DFT results

compound & symmetry & case & measured & method & remark & result \\
\hline
YGaAl$_{2}$N$_{4}$ & #111 & - & - & LDA & - & m$_{h}$* (harmonic average over directions) 1.592 m0 \\
Sn$_{4}$GeSiO$_{8}$ & #156 & - & - & PBE & - & m$_{h}$* (harmonic average over directions) 0.966 m0 \\
hexagonal lanthanum sesquioxide & #164 & - & - & PBEsol & doubtful & m$_{h}$* (harmonic average over directions) 1.637 m0 \\
Li$_{2}$TaNbO$_{6}$ & #146 & - & - & PBEsol & - & m$_{h}$* (harmonic average over directions) 2.119 m0 \\
SiS$_{2}$ (silicon(IV) sulfide) & #5 & - & - & PBE & - & m$_{h}$* (harmonic average over directions) 1.530 m0 \\
Ga$_{2}$Al$_{2}$P$_{3}$Sb & #6 & - & - & rSCAN & - & m$_{h}$* (harmonic average over directions) 0.311 m0 \\
InAlZnO4 & R3m & +1% biaxial strain in the (0001) plane & - & PBE & doubtful & m$_{h}$* (harmonic average over directions) 2.771 m0 \\
LaBiAl$_{2}$O$_{6}$ & #164 & - & - & PBEsol & - & m$_{h}$* (harmonic average over directions) 1.905 m0; G$_{H}$ 34.52 GPa; E$_{Hill}$ 96.58 GPa; c$_{11}$ 164.8 GPa; c$_{12}$ 149.8 GPa \\
Ga$_{5}$Al$_{3}$Se$_{8}$ & #156 & -2% (0001) biaxial strain & - & PBEsol+D3(BJ) & - & m$_{h}$* (harmonic average over directions) 0.383 m0 \\
BaPbO$_{2}$ & #28 & - & - & rev-vdW-DF2 & - & m$_{h}$* (harmonic average over directions) 0.447 m0 \\
geikielite (magnesium titanium trioxide) & #148 & 2.5 GPa & - & GLLB-SC & doubtful & m$_{h}$* (harmonic average over directions) 3.233 m0 \\
HfZr$_{3}$O$_{8}$ & #6 & +1.2% (001) biaxial strain & - & PBEsol & - & m$_{h}$* (harmonic average over directions) 2.646 m0; total energy per atom referenced to zero strain 2.557 meV/atom; mean in-plane stress (negative in compression) 3.048 GPa \\
4H-carborundum & - & -1.5% (10$\bar{1}$0) biaxial strain & unstrained SiC (4H, P63mc): hole mass 1 m_e (300 K) & GLLB-SC & - & m$_{h}$* (harmonic average over directions) 0.620 m0 \\
ZrTi$_{3}$O$_{8}$ & #21 & - & - & GFN1-xTB (tight binding) & doubtful & m$_{h}$* (harmonic average over directions) 3.544 m0 \\
alpha-quartz silicon(IV) oxide & - & uniaxial [0001] strain of +2% & - & PBE & doubtful & m$_{h}$* (harmonic average over directions) 3.566 m0 \\
PbMgSeTe & #156 & - & - & revPBE & - & m$_{h}$* (harmonic average over directions) 0.472 m0 \\
cubic caesium tin bromide & #221 & (110) biaxial strain, ε$_{∥}$ = +1%, ε$_{⊥}$ = 0 & - & r2SCAN & - & m$_{h}$* (harmonic average over directions) 0.075 m0; total energy per atom referenced to zero strain 1.018 meV/atom; mean in-plane stress (negative in compression) 0.479 GPa \\
Mg$_{4}$H$_{7}$F & #38 & - & - & PBE & - & m$_{h}$* (harmonic average over directions) 1.373 m0 \\
HfSn3O8 & C222 & -1.5% biaxial strain in the (001) plane & - & PBEsol & doubtful & m$_{h}$* (harmonic average over directions) 2.638 m0 \\
Pb2BiTaO6 & Amm2 & - & - & rSCAN & - & m$_{h}$* (harmonic average over directions) 0.634 m0 \\
Ga8Te3Se3S2 & Pm & - & - & PBE+D3 & - & m$_{h}$* (harmonic average over directions) 0.295 m0 \\
LiAsSe2 & R-3m & - & - & PBE & doubtful & m$_{h}$* (harmonic average over directions) 0.331 m0 \\
titanium(IV) oxide (anatase) & - & -1.2% (001) biaxial strain & unstrained TiO2 (anatase, I41/amd): hole mass 0.8 m_e (298 K) & PBEsol & - & m$_{h}$* (harmonic average over directions) 1.454 m0; total energy per atom referenced to zero strain 2.986 meV/atom; mean in-plane stress (negative in compression) -3.310 GPa \\
Sr$_{2}$AlNbO$_{6}$ (strontium aluminum niobate) & #123 & uniaxial [100] strain of -0.75% & - & PBE & - & m$_{h}$* (harmonic average over directions) 1.253 m0; total energy per atom referenced to zero strain 0.664 meV/atom; axial stress under uniaxial loading (tensile positive) -2.362 GPa \\